Mo/o-Hf0.5Zr0.5O2/Mo stack in short circuit ((001)-oriented Pca2_1 film, (110)-oriented metal), 8 cation planes thick, ordered alloy, bcc Mo strained to fit the film, abrupt single-domain model, polarization counted from cubic fluorite, with Zr in place of all the outermost cations at its top interface, polarized away from the top interface, at the interface that the polarization points toward | r²SCAN+rVV10 (remark: not checked against measurements; the film reconstructed here) | height of the first electrode layer above the film's outermost cations: 2.58 Å | interface-plane rumpling on the electrode side: 0.30 Å | areal Bader charge density of the nearer half of the electrode: 0.41 e/nm² | average net Bader charge of the outermost O in the film: -1.26 e | maximum O–cation rumpling at the film's termination (positive for O outward): 1.11 Å
amorphous In-Ga-Zn oxide (In:Ga:Zn = 3:2:1), In atom (bonded to 6 O at 2.08 to 2.31 Å), defect-free, quenched sample 5 | LAK on r²SCAN geometries (remark: such values missed their lab check, which had only other elements; a learned potential made the glass) | ¹¹⁵In C_Q: 229 MHz
amorphous phase of In-Ga-Zn-O with 1:4:1 cation stoichiometry, Zn atom (bonded to 5 O; 3.00 Å from the defect) at interstitial H (charge +1; as a hydroxyl; nearest metals Ga at 2.4 Å, Ga at 2.4 Å, Ga at 2.8 Å, Zn at 3.0 Å and Ga at 3.1 Å) | r2SCAN (remark: not checked against measurements; a learned potential made the glass; without the cell's charged background, about 0.2 eV higher per unit of positive charge; with the core hole its sign may differ) | initial-state zinc 1s core-electron binding energy minus its mean value in the film without defects: -0.08 eV | initial-state contribution to the Zn 1s binding energy shift, referenced to the same atom with no defect present: 0.03 eV
clean Mo(110), C atom (bonded to H, 2 C and Ru, and to Mo of the surface) of intact adsorbed (2,4-dimethylpentadienyl)(ethylcyclopentadienyl)ruthenium, surface coverage 0.89 nm⁻² | r²SCAN on r²SCAN+rVV10 geometries (remark: partly dissociated, with a bond stretched by over 18%) | Bader charge on C in the ground state: -0.30 e | C Bader charge (core-hole state, incl. hole charge): -1.25 e | core-hole-induced increase in the adsorbate's Bader electron count (overestimates CT): 0.75
hexagonal lanthanum sesquioxide (P-3m1), Zn-on-La substitution (Zn_La), charge +1, spin 1, about Cs symmetry, nucleus: La with 7 O at 2.34 to 2.79 Å, 2.79 Å from the atom with the most spin, mean of 2 alike | r²SCAN on HSE06 geometries (remark: a lower, rearranged state exists; the isotropic part lacks core polarization) | ¹³⁹La isotropic hyperfine coupling constant: -6.16 MHz | anisotropic ¹³⁹La hyperfine coupling constant b (A∥ = a + 2b): -0.67 MHz
Ti diffusion along the coincidence interface of Ir(111) with Si-terminated 3C-SiC(111), matched at 4:3 surface cells, rotated by 30°, SiC strained by 1.9% and 1.9% | PBEsol (remark: the same calculation in r2SCAN missed its lab check; an idealized interface) | substitutional titanium energy relative to the most stable titanium state there: 0.00 eV | relative energy of the substitutional Ti–vacancy pair on Ir sites, referenced to the most stable Ti state there: 1.33 eV
exchange reaction TiH2F2(g) + BH3(g) → TiH3F(g) + BH2F(g) | collision-limit rate theory on CCSD(T)//ωB97X-D3(BJ) (remark: not checked against measurements; no saddle was found, and the real rate may be far lower; the pair may be trapped as a complex) | log10 of an upper bound on the high-pressure-limit rate coefficient in cm³ molecule⁻¹ s⁻¹ at 100 °C: -21.1 | log10 of an upper bound on the high-pressure-limit rate coefficient in cm³ molecule⁻¹ s⁻¹ at 200 °C: -18.4 | log10 of an upper bound on the high-pressure-limit rate coefficient in cm³ molecule⁻¹ s⁻¹ at 300 °C: -16.7 | log10 of an upper bound on the high-pressure-limit rate coefficient in cm³ molecule⁻¹ s⁻¹ at 400 °C: -15.5
exchange reaction MoO2I2(g) + Al(C2H5)3(g) → MoO2(C2H5)I(g) + Al(C2H5)2I(g) | ωB97X-D3(BJ) | Mo–I interatomic distance for the bond that reacts in the first reactant: 2.57 Å | Mayer bond order of the reacting Mo-I bond in the first reactant: 1.12 | Mo Hirshfeld charge (first reactant): 0.75 e | length of the reacting Al–C bond in the second reactant: 1.96 Å | Al–C Mayer bond order in the second reactant (reacting bond): 1.03 | Hirshfeld partial charge on the Al atom of the second reactant: 0.57 e
near-interface Ge vacancy in SiO2/Si0.5Ge0.5(001) (Si0.5Ge0.5 pseudomorphic to Si), 4.9 Å from interface 2 on the Si0.5Ge0.5 side, at a site with 2 Ge and 2 Si nearest neighbours | HISS (remark: one site in one model; a nearby site is lower; a lower state of another sort isn't counted; the defect moves or rebonds away from this site; not converged with the cell's size; the same calculation in HSE06 missed its lab check) | spacing of the (q/q−1) and (q+1/q) charge transition levels, U_eff = ε(q/q−1) − ε(q+1/q), at q = -1: 0.26 eV | spacing of the (q/q−1) and (q+1/q) charge transition levels, U_eff = ε(q/q−1) − ε(q+1/q), at q = -2: 1.11 eV
Sb-doped Σ5 (001) twist grain boundary in fcc Cu, areal solute density 1/0.64 nm⁻² | r2SCAN (remark: only its sign was checked against measurements) | Rice-Wang embrittlement energy per solute atom, signed negative for embrittlers and positive for cohesion enhancers, solute at its lowest-energy site on either fracture surface: -1.26 eV | change in ideal work of separation per area, solute in its most stable free-surface site on either side: -0.32 J/m2
reactant complex of the gas-phase abstraction Pt(MeCp)(CH3)3 + Br → Pt(MeCp)(CH2)(CH3)2 + HBr, multiplicity = 2 | ωB97M-V//ωB97X-D3(BJ) (remark: not checked against measurements) | 298 K enthalpy referenced to the isolated reactants: -65.1 kJ mol⁻¹
a shorted capacitor of tetragonal (P4mm) KNbO3 (001) between VN(001) electrodes, 17 cation planes thick, ending in KO, rock-salt VN strained to fit the film, started as one domain, polarity named as it started | LDA on r²SCAN+rVV10 geometries (remark: the same calculation in HSE06 missed its lab check; the film split into two opposed domains, so its polarization and field are only means; carriers spilled into the film in r2SCAN+rVV10, so barriers and fields reflect a pinned band edge, not the interface; rough, as the potential in the film isn't linear) | electron Schottky barrier height with polarization pointing away from the interface: -0.55 eV | electron barrier height for polarization directed toward the interface: -0.58 eV | depth of the valence-band maximum below the electrode Fermi level (P away from the interface): 2.03 eV | depth of the valence-band maximum below the electrode Fermi level (P toward the interface): 2.05 eV
clean wurtzite ZnO(10-10), ordered monolayer of the amine C8H19N (R-NH2 → RNH2*, R = octyl), 3.98 molecules/nm², 2 per cell | r²SCAN+rVV10 on rev-vdW-DF2 geometries (remark: not checked against measurements) | ΔE_rxn per molecule (vs uncoated surface + gas, negative if favourable): -2.07 eV
Mg and Hf co-doped wurtzite GaN (8.33% and 8.33% of cation sites, respectively), (0001) film, equibiaxial strain +2%, one SQS realization (Ga40Mg4Hf4N48), lowest unconstrained path found for polarization switching in 48 f.u. | r²SCAN+rVV10 (remark: not checked against measurements) | switching barrier Eb: 93.7 meV per formula unit
first transition state in the aqueous cleavage of the Si-As bond of SiH2(OH)-AsH2 (a cluster model of arsenic-doped silicon) by F⁻ with NH4⁺, 3 further explicit waters, etchant at 1 mol/L, its parts already together, associative path; at this point: Si-F forms | B3LYP-D4/C-PCM | Si–As distance to the leaving group: 2.384 Å | imaginary frequency magnitude: 123 1/cm | r(Si–F, forming): 2.156 Å | ∠(incoming group···central atom–leaving group): 83 °
N_i point defect near the interface of a-Al2O3 on a-InGaZn4O7, 1.7 Å deep in a-InGaZn4O7 from interface 1, 1 Al + 2 O bonded in charge state +3, 1 O + 3 Zn bonded in charge state -1 | r2SCAN (remark: one site in one model; the glass itself may hold the carrier; not converged with the cell's size; its depth differs with its charge; the same calculation in HSE06 missed its lab check) | +3/+2 trap level above the valence band edge of amorphous InGaZn4O7: 0.39 eV